Calculations on H|Ge1Si1|Cl at −1% strain with 8.5×10¹² holes per cm² with LDA (charged gate) yield a Stark shift of Eg of 3 meV.